| Crystal | Space group | System | Method | Remark | Harmonic vibrational frequency shift on substituting ³⁰Si for the defect's ²⁸Si [cm^-1] |
|---|---|---|---|---|---|
| wurtzite GaN | P63mc | Cd on Ga's site next to Si on Ga's site, charge 0, C1 symmetry, local vibrational mode: the 9th highest of 10 found about its light atoms, in a phonon gap | r2SCAN meta-GGA | its lab check passed, but had no case like this; the defect has a further local mode, which wasn't calculated | -6.0 |